## MnIn in P6/mmm, +2% uniaxial strain along [11-20], other dimensions held
SevenNet-0 (machine-learned potential) results
remark: without LO-TO splitting
top optical phonon: 235 cm⁻¹

## HfGaAl2 in P4/mmm
SG4 results
bulk modulus: 109 GPa

## Sc2YAl3N6 in P3m1
r2SCAN+rVV10 results
calculated smallest direct gap: 1.727 eV

## LaAuGa2 in R-3m, +3% biaxial strain in the (0001) plane
r2SCAN+SOC results
volume: 22.7 Å³ per atom

## CdSbP in C2, +0.5% uniaxial strain along [100]
hybrid DFT (HSE06) results
volume: 27.0 Å³ per atom

## CaIr2Al3 in P4/mmm
HISS results
bulk modulus: 133 GPa

## Cd2Mg4SOTe4 in C2
DFT (LDA) results
remark: doubtful
hole mass (harmonic mean over directions): 0.312 m_e

## ScInW2O8 in P-3m1
DFT (LDA) results
remark: doubtful
hole mass (harmonic mean over directions): 1.650 m_e

## Mo2CrS2Se4 in P3m1, -3% biaxial strain in the (0001) plane
rVV10 results
remark: not the ground state; doubtful
volume: 19.4 Å³ per atom

## HfPdIn in P63/mmc
r2SCAN-L results
density of states within about 0.2 eV of the Fermi level: 0.531 states/eV per atom

## TaBrCl in P3m1
rVV10 results
elastic constant C13: 13.48 GPa
elastic constant C33: 45.17 GPa
elastic constant C44: 3.57 GPa
Poisson's ratio (Hill average): 0.401

## LiCuS in Cmcm
optB88-vdW results
volume: 15.4 Å³ per atom

## CrF6 in R-3, at 2 GPa
r2SCAN+rVV10 results
density: 3.558 g/cm³
mean distance to the nearest neighbour: 1.724 Å
shortest distance from Cr to its first shell of neighbours: 1.724 Å
longest distance from Cr to its first shell of neighbours: 1.724 Å

## Cd4HgSe5 in R3m
Stillinger-Weber (force field) results
volume: 27.8 Å³ per atom

## CaTlSbBr6 in P312
DFT (r2SCAN) results
hole mass (harmonic mean over directions): 1.324 m_e
highest zone-centre vibration of the computed cell: 203.6 cm⁻¹

## W2VB4 in Immm
DFT (LDA) results
remark: doubtful: it includes the strain energy of another functional's geometry
energy of formation: -0.56 eV per atom

## Cu3Au-type MnNi3
hybrid DFT (HSE06) results
net moment: 1.46 μB per atom
lab value: saturation moment per atom 1.015 μB (ordered, annealed 3 weeks at 470 C, extrapolated to infinite field and 0 K, specific magnetization)

## MgTlCl3 in Pm-3m
DFT (r2SCAN) results
volume: 24.5 Å³ per atom

## RuNiGaMg in Pmmm
PET-OMat-S (machine-learned potential) results
volume: 13.7 Å³ per atom

## Na2CaHfTe4 in P2/m
hybrid DFT (HSE06) results
calculated smallest direct gap: 0.897 eV

## Ba2SrMgS4 in P2/m
hybrid DFT (HSE06) results
calculated band gap: 3.02 eV

## Bi4S3OCl4 in P3m1
r2SCAN+rVV10 results
elastic constant C13: 13.45 GPa
elastic constant C33: 20.16 GPa
elastic constant C44: 7.29 GPa
Poisson's ratio (Hill average): 0.301

## fluorite-type AuIn2, -0.5% biaxial strain in the (110) plane
MACE-MPA-0 (machine-learned potential) results
lowest optical phonon at the zone centre (negative if imaginary): 105.2 cm⁻¹

## L10 NiFe in P4/mmm, +0.5% biaxial strain in the (110) plane
hybrid DFT (HSE06) results
remark: doubtful: it relaxed to a cell whose proportions differ from the given one's by over 8%; without LO-TO splitting
top optical phonon: 254 cm⁻¹